ScNb2B4 [Immm]; HSE06; E_form: -0.92 eV/atom
Cd3HgTe4 [Amm2]; PET-MAD-S 1.6 (machine-learned potential); E_form: -0.44 eV/atom
Ti4GaGe [P-6m2]; PET-MAD-S 1.6 (machine-learned potential); E_form: -0.55 eV/atom
La2YNi2 [Cmmm]; r2SCAN+rVV10; E_form: -0.20 eV/atom
Rb2KTlI4 [P2/m]; r²SCAN; E_form: -1.60 eV/atom
cadmium thiogallate (CdGa2S4); HSE06; E_form: -0.82 eV/atom
LiNaO [P4/nmm]; TPSS; E_form: -1.26 eV/atom
Y2RhAuAl4 [Amm2]; MS2 (remark: doubtful: it includes the strain energy of another functional's geometry); E_form: -0.79 eV/atom
WMoSSe3 [P3m1]; optB88-vdW (remark: doubtful: it includes the strain energy of another functional's geometry); E_form: -0.69 eV/atom
MgTiZr2C [P4/mmm]; MS-B86bl; E_form: -0.36 eV/atom
LaNi4Ge [Cmmm]; r²SCAN; E_form: -0.42 eV/atom
Zr8In [I4/mmm]; LDA (remark: doubtful: it includes the strain energy of another functional's geometry); E_form: -0.09 eV/atom
SnPt2Se6 [P-3m1]; rVV10; E_form: -0.33 eV/atom
La2Co2PbSi [P4mm]; N12; E_form: -0.50 eV/atom
ScGe2SbSe2S3 [Cm]; RPA@r2SCAN; E_form: -0.70 eV/atom
Mo4AuC2As [P-6m2]; r2SCAN-L; E_form: -0.03 eV/atom
VGeP [I4mm]; SCAN; E_form: -0.35 eV/atom
CaLaAgCu [F-43m]; LDA; E_form: -0.18 eV/atom
Co3Ge2 [R-3m]; r²SCAN; E_form: -0.03 eV/atom
TaAl [I41/amd]; HSE06 (remark: doubtful: it includes the strain energy of another functional's geometry); E_form: -0.26 eV/atom; vs experimental value: TaAl (phase not stated): formation enthalpy = -19.2 kcal/mol (298 K)
CaLaCu4 [Imm2]; HSE06; E_form: -0.15 eV/atom
SnGePb4 [P3m1]; r²SCAN; E_form: 0.18 eV/atom
Nb3Cu [Pm-3n]; HSE06 (remark: doubtful: it includes the strain energy of another functional's geometry); E_form: 0.10 eV/atom
NbCr2Si [Ama2]; PBEsol; E_form: -0.32 eV/atom